Simulation summary

hafnium diboride [#191], added Cu atom, having taken the site of one B, which it pushed off
functional: DFT-r2SCAN
Cu magnetic moment: 0 μ_B
defect relaxation volume: 21.5 Å³
shortest Cu-B interatomic distance: 1.98 Å